First-principles data

cubic ZrSe₂ in Fm3̄m, no. 225 by SCAN (remark: doubtful: it includes the strain energy of another functional's geometry) -> formation energy -1.19 eV atom⁻¹
monoclinic Ge₃Si₃N₈ in Cc, no. 9 by DFT (LDA) (remark: doubtful: it includes the strain energy of another functional's geometry) -> formation energy -0.84 eV atom⁻¹
trigonal Sn₄ZrGe₃ in P3m1, no. 156 by DFT (LDA) -> formation energy 0.22 eV atom⁻¹
YTiFe2Co2 in Imm2 by MACE-MPA-0 (machine-learned potential) -> formation energy -0.18 eV atom⁻¹
SnZnSeTe, 2D sheet by rev-vdW-DF2 -> formation energy -0.24 eV atom⁻¹
FeCoPtNi in P4mm by DFT-PBE -> formation energy -0.05 eV atom⁻¹
monoclinic CrFeBr₄ in Cm, no. 8 by vdW-DF2 -> formation energy -0.98 eV atom⁻¹
rhombohedral Hf₄TiCN₄ in R3m, no. 160 by SevenNet-l3i5 (machine-learned potential) -> formation energy -1.63 eV atom⁻¹
orthorhombic La₂ZrTiO₇ in Cmc2₁, no. 36 by MACE-MPA-0 (machine-learned potential) -> formation energy -3.53 eV atom⁻¹
hexagonal InB₃N₂P₂ in P6̄m2, no. 187 by rev-vdW-DF2 -> formation energy 0.54 eV atom⁻¹
rhombohedral Cs₂LiGaCl₆ in R3̄m, no. 166 by DFT-PBE (remark: doubtful: it includes the strain energy of another functional's geometry) -> formation energy -1.67 eV atom⁻¹
orthorhombic Ag₃Cu₃SnBi in Pmm2, no. 25 by DFT-PBE -> formation energy 0.11 eV atom⁻¹